1. tetragonal lutetium niobium vanadium oxide (Lu2NbVO8) in I-4, No. 82: r2SCAN (remark: doubtful: the cell and its end members may not have kept one structure) energy of mixing from LuVO4 and LuNbO4 in the I41/a structure 5.393 meV/atom